Simulation summary

1. tetragonal SrRuO3 (I4/mcm), under biaxial strain of +1% in the (001) plane: MACE-MPA-0 (machine-learned potential) energy relative to the unstrained cell 1.310 meV/atom, mean in-plane stress, positive in tension 1.670 GPa
2. SiH (P-3m1), under biaxial strain of -2% in the (0001) plane: PET-MAD-S 1.6+D3(BJ) (machine-learned potential) energy relative to the unstrained cell 5.474 meV/atom, mean in-plane stress, positive in tension -2.658 GPa
3. HfZrO4 (P-4m2), under biaxial strain of -0.8% in the (110) plane: DFT-PBE energy relative to the unstrained cell 1.943 meV/atom, mean in-plane stress, positive in tension -3.187 GPa
4. CuAu-I ordered InGaAs2 (P-4m2), under biaxial strain of -0.8% in the (001) plane: DFT (LDA) energy relative to the unstrained cell 0.930 meV/atom, mean in-plane stress, positive in tension -0.786 GPa
5. alpha-Si3N4 (P31c), -1.2% biaxial strain in the (0001) plane: SevenNet-0 (machine-learned potential) energy relative to the unstrained cell 4.427 meV/atom, mean in-plane stress, positive in tension -5.572 GPa
6. ScAuGe (P6_3mc), (11-20) plane strained biaxially by +3%, remaining dimensions unchanged: PET-OMAD-S (machine-learned potential) energy relative to the unstrained cell 21.60 meV/atom, mean in-plane stress, positive in tension 5.895 GPa
7. HgV2P4O14 (P-1), -2% biaxial strain in the (010) plane: AM05 (remark: doubtful) energy relative to the unstrained cell 3.607 meV/atom, mean in-plane stress, positive in tension -2.438 GPa
8. TaNbCN (P3m1), under biaxial strain of +1.2% in the (0001) plane: PET-OMAD-S (machine-learned potential) energy relative to the unstrained cell 3.736 meV/atom, mean in-plane stress, positive in tension 3.612 GPa
9. SiO2 (I4/mmm), ε_[100] = -1%, uniaxial: DFT-r2SCAN energy relative to the unstrained cell -0.023 meV/atom, uniaxial stress, positive in tension 0.072 GPa
10. Mg6S3Te2Se (P31m), (0001) plane strained biaxially by +1%, remaining dimensions unchanged: PET-OMAD-S (machine-learned potential) energy relative to the unstrained cell 1.630 meV/atom, mean in-plane stress, positive in tension 0.972 GPa
11. Na4AuBiS4 (C2/m), -3.6% uniaxial strain along [010], other dimensions held: PET-MAD-S 1.6 (machine-learned potential) energy relative to the unstrained cell 8.311 meV/atom, uniaxial stress, positive in tension -3.091 GPa
12. ilmenite NaSbO3 (R-3), -1.2% biaxial strain in the (0001) plane: PET-OMAD-S (machine-learned potential) energy relative to the unstrained cell 3.285 meV/atom, mean in-plane stress, positive in tension -3.344 GPa
13. BaAlBO3F2 (P-62c), ε = +1.5% along [0001], all other strain components zero: DFT-r2SCAN energy relative to the unstrained cell 0.448 meV/atom, uniaxial stress, positive in tension 1.438 GPa
14. VOBr, isolated sheet, biaxially strained in plane by +1%: PET-OMat-S (machine-learned potential) energy relative to the unstrained cell 1.827 meV/atom, mean in-plane stress, positive in tension 1.283 N/m
15. PtPd3Ge4 (Pm), under biaxial strain of -1% in the (001) plane: MACE-MPA-0 (machine-learned potential) energy relative to the unstrained cell 1.633 meV/atom, mean in-plane stress, positive in tension -1.604 GPa
16. Pb4Mg4S7Se (Cm), -0.5% biaxial strain in the (100) plane: CHGNet 0.3.0 (machine-learned potential) (remark: doubtful: it relaxed to a cell whose proportions differ from the given one's by over 8%) energy relative to the unstrained cell 0.078 meV/atom, mean in-plane stress, positive in tension -0.077 GPa
17. Ba2TiSnO6 (P4/mmm), ε_[001] = +2%, uniaxial: DFT-PBEsol energy relative to the unstrained cell 3.607 meV/atom, uniaxial stress, positive in tension 4.468 GPa
18. TaNb2N3 (Pmn2_1), (001) plane strained biaxially by +1.6%, remaining dimensions unchanged: PET-OMAD-S (machine-learned potential) energy relative to the unstrained cell 12.58 meV/atom, mean in-plane stress, positive in tension 11.42 GPa
19. Au3AgIn (P3m1), under biaxial strain of -2% in the (0001) plane: DFT (LDA) (remark: doubtful) energy relative to the unstrained cell 9.059 meV/atom
20. Pd4GeSi3 (Pm), +2% uniaxial strain along [100], other dimensions held: MACE-MPA-0 (machine-learned potential) energy relative to the unstrained cell 3.966 meV/atom, uniaxial stress, positive in tension 4.074 GPa
21. Hg2Zn5S6Se (R3m), under biaxial strain of -2.25% in the (0001) plane: DFT-PBE energy relative to the unstrained cell 8.391 meV/atom, mean in-plane stress, positive in tension -2.624 GPa
22. rock-salt LiCl (Fm-3m), (110) plane strained biaxially by +4.5%, remaining dimensions unchanged: MACE-MPA-0 (machine-learned potential) energy relative to the unstrained cell 18.08 meV/atom, mean in-plane stress, positive in tension 3.197 GPa
23. nickeline (NiAs) (P63/mmc), +2% biaxial strain in the (10-10) plane: PET-OMat-S (machine-learned potential) energy relative to the unstrained cell 5.682 meV/atom, mean in-plane stress, positive in tension 3.112 GPa
24. InGaAsP (Cm), -3% biaxial strain in the (010) plane: DFT-PBEsol energy relative to the unstrained cell 19.29 meV/atom, mean in-plane stress, positive in tension -4.271 GPa
25. In4S3Te3 (Cm), under biaxial strain of -3% in the (100) plane: MACE-MPA-0+D3(BJ) (machine-learned potential) energy relative to the unstrained cell 13.38 meV/atom, mean in-plane stress, positive in tension -2.821 GPa
26. WCr2Si6 (C222), (001) plane strained biaxially by +2%, remaining dimensions unchanged: DFT-PBEsol energy relative to the unstrained cell 14.53 meV/atom, mean in-plane stress, positive in tension 9.127 GPa
27. tetragonal CrB, applied [110]–[001] shear of +4.5%: PET-MAD-S 1.6 (machine-learned potential) energy relative to the unstrained cell 10.27 meV/atom, shear stress 9.017 GPa
28. MgZnO2 (P3m1), +0.75% biaxial strain in the (11-20) plane: rigid-ion Morse (force field) energy relative to the unstrained cell 0.578 meV/atom, mean in-plane stress, positive in tension 1.063 GPa
29. GaAlN2 (Cm), under biaxial strain of -2% in the (001) plane: SevenNet-l3i5+D3(BJ) (machine-learned potential) energy relative to the unstrained cell 9.758 meV/atom, mean in-plane stress, positive in tension -7.370 GPa
30. YSc3InN5 (R3m), under biaxial strain of +2.4% in the (0001) plane: SevenNet-0 (machine-learned potential) energy relative to the unstrained cell 15.21 meV/atom, mean in-plane stress, positive in tension 7.994 GPa
31. Pb4FeRuTa2O12 (I4/mmm), -1% uniaxial strain along [100]: MACE-MPA-0 (machine-learned potential) energy relative to the unstrained cell 0.728 meV/atom, uniaxial stress, positive in tension -1.747 GPa
32. Hf2ZrTiO8 (Pm), under biaxial strain of +3% in the (001) plane: MACE-MPA-0 (machine-learned potential) energy relative to the unstrained cell 9.227 meV/atom, mean in-plane stress, positive in tension 4.042 GPa